formula	method	remark	thermal conductivity κ at 600 K [W/m-K]
Ta₅₁Ti₄₉ glass	r2SCAN	a learned potential made the glass; some cells are partly ordered; this method failed its lab check	10.6